First-principles data

With r²SCAN+rVV10, we obtain for the reaction O-H* + MoF6 → O-MoF5* + HF (with that O pulled off the surface) on hydroxylated (-111) surface of monoclinic HfO2 with terminal and bridging OH coverages of 2.3 and 2.3 nm⁻², respectively (slab cell with a surface area of 1.31 nm²) (remark: not checked against measurements) a reaction energy between isolated reactants and isolated products of -2.78 eV.
Calculations on the reaction Mo(CO)6 → Mo(CO)5* + CO* at a full inhibitor layer of aniline (bound by aniline → C6H6N* + ½ H2; 2.7 per nm²), less one molecule per cell, on clean (110) surface of tungsten (slab cell with a surface area of 1.48 nm²) with rev-vdW-DF2//r²SCAN+rVV10 (remark: not checked against measurements; other bonds change too) yield a reaction energy from the separated reactants to the adsorbed products of -3.72 eV.
With r²SCAN+rVV10, we obtain for the reaction HfCp(OMe)3 → Hf(C5H5)(OMe)2* + OMe* (HfCp(OMe)3 = (cyclopentadienyl)trimethoxohafnium) at a full inhibitor layer of acetic acid (bound by AcOH → C2H3O2* + ½ H2; 6.7 per nm²) on clean (111) surface of copper (slab cell with a surface area of 1.48 nm²) (remark: not checked against measurements; the inhibitors move aside, over an unknown barrier) a reaction energy from the separated reactants to the adsorbed products of -0.11 eV.
With optB88-vdW//r²SCAN+rVV10, we obtain for an inhibitor layer of 2,2,6,6-tetramethyl-3,5-heptanedione (enol) (bound by Hthd → C11H19O2* + ½ H2) on clean TiN(100) (slab cell with a surface area of 1.78 nm²) (remark: r2SCAN+rVV10 missed its lab check on layers' densities and losses) a θ_sat, until sites run out or further molecules gain over 1.5 eV less than the first of 1.7 molecules per nm².
Calculations on the reaction Hf(NMe2)4 → C8H23HfN4* + H* (by C-H scission; Hf(NMe2)4 = tetrakis(dimethylamido)hafnium) at a full inhibitor layer of 1,3-diisopropylimidazol-2-ylidene (bound by IiPr → C9H15N2* + ½ H2; 1.9 per nm²) on clean (0001) surface of ruthenium (slab cell with a surface area of 1.57 nm²) with r²SCAN+rVV10 yield a transition-state C–H distance (reacting atoms) of 1.95 Å, a transition-state H–Ru distance (reacting atoms) of 1.78 Å and a transition-state C–Ru distance (reacting atoms) of 3.69 Å.
Calculations on the reaction O-H* + NiCp2 → O-Ni(C5H5)* + CpH (NiCp2 = bis(cyclopentadienyl)nickel) at a full inhibitor layer of (dimethylamino)trimethylsilane (bound by SiMe3(NMe2) + H* → SiC3H9* + C2H7N; 2.8 per nm²) on amorphous SiO2 surface with an OH density of 4.1 nm⁻² (A = 1.45 nm², P = 10 Pa) with transition-state theory on optB88-vdW//r²SCAN+rVV10 (remark: not checked against measurements; one patch of a glass that a learned potential made; the slab has a lower form; with estimated vibrations) yield an activation energy for reaction out of the adsorbed state from the Arrhenius equation at 250 °C of 2.64 eV, a log k (base 10, k in s⁻¹) for the surface reaction from the adsorbed state at 250 °C of -13.1, a log10 of the rate constant of the reverse reaction in s⁻¹ at 250 °C of 4.6 and a log10 of the reaction probability per impingement at T = 250 °C of -23.2.
Calculations on MoCl5 adsorbed on a full inhibitor layer of iodoethane (bound by EtI → C2H5* + I*; 2.6 per nm²) on clean (110) surface of molybdenum (slab cell with a surface area of 1.54 nm²) with r²SCAN+rVV10 (remark: not checked against measurements; the inhibitors move aside, over an unknown barrier) yield a non-dissociative adsorption energy (negative if bound) of -4.15 eV.